DFT results

Formula, System, Method, Remark, Result
V_O + S near the interface of a-Al2O3 on a-InGaZn4O7, "in the amorphous Al2O3, 0.1 Å away from interface 1", HSE06 hybrid DFT, one site in one model; shallow levels aren't counted; the defect moves or rebonds away from this site; includes a wider rearrangement of the stack; a charge that is stable in HSE06 wasn't tried in r2SCAN; its depth differs with its charge, equilibrium trap charge state with EF at Ev of a-InGaZn4O7 4 e; stable charge state with the Fermi level at the conduction band minimum of a-InGaZn4O7 0.00 e
post-reaction complex for the gas-phase ligand metathesis GeCl4 + Al(C2H5)3 → GeCl3CH2CH3 + Al(C2H5)2Cl, singlet state, r²SCAN-D4//ωB97X-D3(BJ), not checked against measurements, enthalpy change from the free reactants at 298 K -179.4 kJ/mol
gas-phase dissociative ionization e⁻ + TiCl(OEt) → Ti(OEt)⁺ + Cl + 2 e⁻, -, CCSD(T)//ωB97X-D3(BJ), not checked against measurements, thermochemical threshold Eth(0 K) 11.37 eV
gas-phase ligand exchange Al(CH3CH(CH3)O)(CH3)2 + BH3 → AlH(CH3CH(CH3)O)(CH3) + BH2CH3, -, PBE0-D3(BJ)//ωB97X-D3(BJ), not checked against measurements, enthalpy change of the reaction at 298 K -14.4 kJ/mol